Simulation summary

Calculations on Hg$_{3}$SSe$_{2}$ (space group C2/c) with BEEF-vdW yield a hole mass (harmonic mean over directions) of 0.917 m_e.
Calculations on MgZn$_{5}$CdSe$_{7}$ (space group Cm) with PBEsol yield a mean electron effective mass of 0.10 m_e.
With PBEsol, we obtain for BeZn$_{3}$S$_{4}$ (space group P$\bar{4}$3m) (+1.6% [001] uniaxial strain) a calculated band gap of 2.72 eV.
Calculations on NiCu$_{2}$Sn$_{4}$ (space group C2/m) (+2% strain along [001], no Poisson relaxation) with PET-OMat-S (machine-learned potential) yield a lowest optical phonon at the zone centre (negative if imaginary) of 58.72 cm⁻¹.
With DD-r2SCANH, we obtain for Li$_{2}$Mg$_{2}$TlGaO$_{6}$ (space group C2) (biaxial ε$_{∥}$ = +1.5%, (001) plane) a calculated smallest direct gap of 4.471 eV.
With r2SCAN+SOC, we obtain for WIr$_{5}$ (space group Cmmm) a density of states within about 0.2 eV of the Fermi level of 0.612 states/eV per atom.
Calculations on VSi$_{2}$ (space group Fddd) with r²SCAN yield a density of 4.740 g/cm³, a mean distance to the nearest neighbour of 2.454 Å, a lattice constant a of 4.508 Å, a lattice constant b of 7.963 Å, a lattice constant c of 8.362 Å and a shortest distance from V to another atom of 2.480 Å. As measured, VSi2 (hexagonal, P6222) has a density of 4.7 g/cm³.
Calculations on InSbS4 (space group P2/m) (-1.5% uniaxial strain along [010]) with rVV10 (remark: doubtful: the gap is so narrow that the bands may be crossed or inverted) yield a calculated smallest direct gap of 0.438 eV.
With r2SCAN+SOC, we obtain for Mo$_{2}$O$_{3}$ (space group R$\bar{3}$c) (+0.5% [11$\bar{2}$0] uniaxial strain) a density of states within about 0.2 eV of the Fermi level of 0.141 states/eV per atom, an energy relative to the unstrained cell of 0.251 meV/atom and a uniaxial stress, positive in tension of 1.559 GPa.
With PBEsol, we obtain for L21 Co$_{2}$MnGa (-0.8% [110] uniaxial strain) a lowest optical phonon at the zone centre (negative if imaginary) of 231.4 cm⁻¹.
With PBEsol, we obtain for NbZrC (space group P3m1) (remark: doubtful: the cell is unstable against strain in DFT) an elastic constant C11 of 364.8 GPa, an elastic constant C12 of 91.23 GPa, an elastic constant C13 of 82.39 GPa, an elastic constant C33 of 315.0 GPa and an elastic constant C44 of -10.53 GPa.
With LDA, we obtain for Sc$_{3}$GaPb (space group Pm$\bar{3}$m) a longitudinal speed of sound in a polycrystal of 4.524 km/s, a transverse speed of sound in a polycrystal of 2.627 km/s and an elastic Debye temperature of 300.8 K.
With HSE06, we obtain for HfSnO$_{4}$ (space group I4$_{1}$/a) a volume of 11.2 Å³/atom.
With MACE-MPA-0 (machine-learned potential), we obtain for TaVN$_{2}$ (space group Pmm2) a volume of 9.9 Å³/atom.
Calculations on KLaTi$_{2}$O$_{6}$ (space group Imm2) with r2SCAN+D3(BJ) yield a mean electron effective mass of 0.90 m_e.
Calculations on Ti$_{3}$Si$_{5}$ (space group P$\bar{6}$2m) (constrained to the Sc$_{3}$Si$_{5}$ lattice) with r²SCAN yield a mean distance to the nearest neighbour of 2.546 Å and a mean distance from the Ti site to its 10 nearest neighbours of 2.874 Å.
Calculations on Li$_{6}$SbAs (space group P$\bar{6}$m2) (1/1 superlattice) with PBEsol yield a mean electron effective mass of 0.28 m_e.
With rVV10, we obtain for W2S3Te (space group P3m1) (+1% uniaxial strain along [11-20]) a volume of 20.5 Å³/atom.
Calculations on KRb₃Ge₂As₄ (space group Cm) with HSE06 yield a calculated band gap of 1.57 eV.
Calculations on W3N2 (space group R-3m) with r2SCAN+rVV10 yield a formation energy of -0.32 eV/atom.
With PET-OMat-S (machine-learned potential), we obtain for PtCo$_{2}$Pd (space group P4mm) a volume of 13.3 Å³/atom.
With SevenNet-0 (machine-learned potential), we obtain for Sr$_{3}$PbS$_{4}$ (space group P4/mmm) a lowest optical phonon at the zone centre (negative if imaginary) of 23.23 cm⁻¹.
With HISS, we obtain for TaV$_{2}$Mn (space group Immm) a volume of 13.6 Å³/atom.
Calculations on Cu$_{2}$InAlSe$_{4}$ (space group I$\bar{4}$) (+1.5% biaxial strain in (001), no Poisson relaxation) with DD-PBE0 yield a calculated smallest direct gap of 1.057 eV.